First-principles data

With DD-PBE0 + transition-state theory with r²SCAN prefactors, we obtain for amorphous Ga2O3 with an O vacancy (180-atom model no. 3) (remark: a learned potential made the glass; not checked against measurements) an activation energy of the defect's diffusivity (charge +2, 100 to 400 °C) of 1.62 eV and a log10 of the diffusivity's Arrhenius prefactor in cm²/s (charge +2, 100 to 400 °C) of -1.9.
Calculations on O-vacancy defect in an a-Ga-Zn-O film composition of Ga:Zn = 1:1 (atomic) (162-atom model no. 2) with HSE06 (relaxed in HSE06) + transition-state theory with r²SCAN prefactors (remark: a learned potential made the glass; not checked against measurements; corrected for the glass's own relaxation) yield an activation energy of the defect's diffusivity (charge +2, 100 to 400 °C) of 1.75 eV and a log10 of the diffusivity's Arrhenius prefactor in cm²/s (charge +2, 100 to 400 °C) of -2.1.
Calculations on an O vacancy in amorphous In-Ga-Zn oxide (In:Ga:Zn = 2:1:1) (171-atom sample no. 4) with HSE06 (relaxed in HSE06) + transition-state theory with r²SCAN prefactors (remark: a learned potential made the glass; not checked against measurements; the highest saddle's energy is only estimated; corrected for the glass's own relaxation) yield an activation energy of the defect's diffusivity (charge +2, 100 to 400 °C) of 1.09 eV and a log10 of the diffusivity's Arrhenius prefactor in cm²/s (charge +2, 100 to 400 °C) of -1.8.
With HSE06 (relaxed in HSE06) + transition-state theory with r²SCAN prefactors, we obtain for interstitial H in amorphous InGaZnO4 (cooled at 270 K/ps) (168-atom sample no. 8) (remark: a learned potential made the glass; the activation energy is too high, to judge by measurements) an activation energy of the defect's diffusivity (charge +1, 100 to 400 °C) of 1.09 eV and a log10 of the diffusivity's Arrhenius prefactor in cm²/s (charge +1, 100 to 400 °C) of -1.6.
Calculations on hydrogen interstitial defect in a-Ga-Zn-O, Ga/Zn = 5/1 (averaged across samples) with r²SCAN + transition-state theory (remark: a learned potential made the glass; the activation energy is too high, to judge by measurements) yield an activation energy of the defect's diffusivity (charge +1, 100 to 400 °C) of 1.28 eV.
Calculations on hydrogen interstitial defect in a-Ga-Zn-O, Ga/Zn = 2/1 (168-atom model no. 7) with HSE06 + transition-state theory with r²SCAN prefactors (remark: a learned potential made the glass; the activation energy is too high, to judge by measurements) yield an activation energy of the defect's diffusivity (charge +1, 100 to 400 °C) of 1.13 eV and a log10 of the diffusivity's Arrhenius prefactor in cm²/s (charge +1, 100 to 400 °C) of -1.9.
Calculations on an O vacancy in amorphous In-Zn oxide (In:Zn = 1:3) (153-atom sample no. 5) with HISS + transition-state theory with r²SCAN prefactors (remark: a learned potential made the glass; not checked against measurements) yield an activation energy of the defect's diffusivity (charge +2, 100 to 400 °C) of 1.79 eV and a log10 of the diffusivity's Arrhenius prefactor in cm²/s (charge +2, 100 to 400 °C) of 1.8.
With r²SCAN + transition-state theory, we obtain for vacant O site in amorphous In–Ga–Zn oxide (In:Ga:Zn = 3:1:1) (168-atom model no. 2) (remark: a learned potential made the glass; not checked against measurements) an activation energy of the defect's diffusivity (charge +2, 100 to 400 °C) of 1.61 eV and a log10 of the diffusivity's Arrhenius prefactor in cm²/s (charge +2, 100 to 400 °C) of -1.6.
With r²SCAN + transition-state theory, we obtain for interstitial H in amorphous In-Ga-Zn oxide (In:Ga:Zn = 2:2:1) (168-atom sample no. 6) (remark: a learned potential made the glass; the activation energy is too high, to judge by measurements; corrected for the glass's own relaxation) an activation energy of the defect's diffusivity (charge +1, 100 to 400 °C) of 1.31 eV and a log10 of the diffusivity's Arrhenius prefactor in cm²/s (charge +1, 100 to 400 °C) of -1.3.
With HSE06 + transition-state theory with r²SCAN prefactors, we obtain for hydrogen interstitial defect in a-In-Zn-O, In/Zn = 2/1 (168-atom model no. 8) (remark: a learned potential made the glass; the activation energy is too high, to judge by measurements; corrected for the glass's own relaxation) an activation energy of the defect's diffusivity (charge +1, 100 to 400 °C) of 1.26 eV and a log10 of the diffusivity's Arrhenius prefactor in cm²/s (charge +1, 100 to 400 °C) of -0.8.
With r²SCAN + transition-state theory, we obtain for hydrogen interstitial defect in a-Ga-Zn-O, Ga/Zn = 1/2 (156-atom model no. 5) (remark: a learned potential made the glass; the activation energy is too high, to judge by measurements) an activation energy of the defect's diffusivity (charge +1, 100 to 400 °C) of 1.29 eV and a log10 of the diffusivity's Arrhenius prefactor in cm²/s (charge +1, 100 to 400 °C) of -2.1.
Calculations on interstitial H in amorphous In-Ga oxide (In:Ga = 2:1) (180-atom sample no. 5) with HSE06 (relaxed in HSE06) + transition-state theory with r²SCAN prefactors (remark: a learned potential made the glass; the activation energy is too high, to judge by measurements) yield an activation energy of the defect's diffusivity (charge +1, 100 to 400 °C) of 1.19 eV and a log10 of the diffusivity's Arrhenius prefactor in cm²/s (charge +1, 100 to 400 °C) of -1.5.